amorphous In-Ga oxide (In:Ga = 2:1), O atom (neighbours Ga at 1.88 Å (which has 5 O), In at 2.03 Å (4 O), In at 2.28 Å (6 O), In at 2.31 Å (6 O); 3.87 Å from the defect) at an O vacancy (charge +2; the missing O was bonded to 2 In and 1 Ga; nearest metals Ga at 2.0 Å, In at 2.0 Å, In at 2.5 Å, In at 3.4 Å and In at 3.4 Å), 1 eV broadening, energy scale calibrated to ZnO's measured peak | LAK with a full core hole on r2SCAN geometries (remark: such values missed their lab check; a learned potential made the glass) | onset of the O K-edge absorption (where the cross-section reaches 0.25 Mb) 531.52 eV | centroid of the O K-edge absorption (over 528 to 548 eV) 538.63 eV | peak energy of the O K-edge absorption (1st of 4 peaks) 534.2 eV | peak energy of the O K-edge absorption (2nd of 4 peaks) 535.6 eV | peak energy of the O K-edge absorption (3rd of 4 peaks) 538.1 eV | peak energy of the O K-edge absorption (4th of 4 peaks) 541.9 eV
amorphous ternary oxide containing gallium and zinc in a mole ratio of 5 to 1, O atom (neighbours Ga at 1.78 Å (which has 4 O), Ga at 1.87 Å (5 O), Ga at 2.09 Å (6 O)), defect-free, melt-quenched sample 7, broadened by 1 eV, energy scale aligned to the experimental peak of ZnO | r2SCAN with half a core hole (remark: such values missed their lab check; a learned potential made the glass) | onset of the O K-edge absorption (where the cross-section reaches 0.25 Mb) 532.79 eV | centroid of the O K-edge absorption (over 528 to 548 eV) 539.46 eV | peak energy of the O K-edge absorption (1st of 2 peaks) 535.4 eV | peak energy of the O K-edge absorption (2nd of 2 peaks) 541.7 eV
amorphous ternary oxide containing indium and gallium in a mole ratio of 1 to 2, O atom (neighbours Ga at 1.94 Å (which has 5 O), Ga at 2.03 Å (6 O), In at 2.16 Å (5 O), In at 2.36 Å (6 O)), defect-free, melt-quenched sample 7, broadened by 1 eV, energy scale aligned to the experimental peak of ZnO | r2SCAN with a full core hole (remark: such values missed their lab check; a learned potential made the glass) | onset of the O K-edge absorption (where the cross-section reaches 0.25 Mb) 532.01 eV | centroid of the O K-edge absorption (over 528 to 548 eV) 538.47 eV | peak energy of the O K-edge absorption (1st of 3 peaks) 534.8 eV | peak energy of the O K-edge absorption (2nd of 3 peaks) 538.5 eV | peak energy of the O K-edge absorption (3rd of 3 peaks) 546.8 eV
amorphous In-Zn oxide (In:Zn = 2:1), O atom (neighbours Zn at 2.00 Å (which has 4 O), Zn at 2.01 Å (4 O), In at 2.15 Å (6 O), Zn at 2.20 Å (5 O)), defect-free, quenched sample 2, 1 eV broadening, energy scale calibrated to ZnO's measured peak | r2SCAN with half a core hole (remark: such values missed their lab check; a learned potential made the glass) | onset of the O K-edge absorption (where the cross-section reaches 0.25 Mb) 531.61 eV | centroid of the O K-edge absorption (over 528 to 548 eV) 538.41 eV | peak energy of the O K-edge absorption (1st of 4 peaks) 534.5 eV | peak energy of the O K-edge absorption (2nd of 4 peaks) 537.7 eV | peak energy of the O K-edge absorption (3rd of 4 peaks) 541.0 eV | peak energy of the O K-edge absorption (4th of 4 peaks) 546.1 eV